We ran ωB97M-V//r2SCAN+rVV10 on the reaction SiH3* → SiH3(g) (desorption of a radical) at a surface Si atom on otherwise H-terminated 3C-SiC(001)-(2×1) surface (H on an adjacent Si, 1.52 nm² surface cell) (remark: not checked against measurements) and found that its reaction energy for desorption is 3.33 eV.

We ran r2SCAN+rVV10 on the reaction CH3* → CH3(g) (desorption of a radical) at a surface In atom on otherwise adsorbate-free InSb(110) surface (with a bare neighbouring Sb atom, 1.80 nm² surface cell) (remark: not checked against measurements) and found that its reaction energy for desorption is 1.17 eV.

When the reaction CH3* → CH3(g) (desorption of a radical) at a surface Al atom on otherwise adsorbate-free AlSb(110) surface (with a bare neighbouring Sb atom, 1.61 nm² surface cell) is calculated with r2SCAN+rVV10 (remark: not checked against measurements), the reaction energy for desorption is 1.77 eV.